{"formula": "V2Al3", "sg": "No. 12", "xc": "r²SCAN", "shortest distance from V to its first shell of neighbours [Å]": 2.517, "longest distance from V to its first shell of neighbours [Å]": 2.724}